Computed values

## the reactant complex of the gas-phase protolysis Ti(NH2)3F + NH3 → Ti(NH2)4 + HF, singlet
ωB97X-D3(BJ) results
Ti–F distance (bond broken in the reaction): 1.81 Å
MBO(Ti–F) for the bond broken during the reaction: 0.84
H–N distance (bond broken in the reaction): 1.01 Å
MBO(H–N) for the bond broken during the reaction: 0.97
r(Ti–N) for the bond made in the reaction: 2.36 Å
MBO(Ti–N) for the bond formed during the reaction: 0.27